NbWMo2S8 [Pmm2]; rev-vdW-DF2; enthalpy of formation -1.1 eV atom⁻¹